Simulation summary

crystal	system	method	In-O Wiberg bond order (bond to the leaving group)	IAO charge on the central In atom [e]	net atomic charge of the leaving O from IAO population analysis [e]
third transition state in the aqueous cleavage of the In-O bond of In(OH)2(H2O)-OSi(OH)3 (a cluster model of a silicate of In) by HF2⁻	3 further explicit waters, etchant at 1 mol/L, a path on which the metal first binds the new group; at this point: 2 H transfers	ωB97M-V/SMD//B3LYP-D4	0.31	1.58	-0.98
third saddle point on the aqueous path for In-O bond breaking in In(OH)2(H2O)-OIn(OH)2(H2O) (cluster model for In2O3) by HF and H3O⁺	3 further explicit waters, etchant at 1 mol/L, its parts already together, a path on which the metal first binds the new group; at this point: In-O breaks	ωB97M-V/SMD//B3LYP-D4	0.12	1.62	-0.68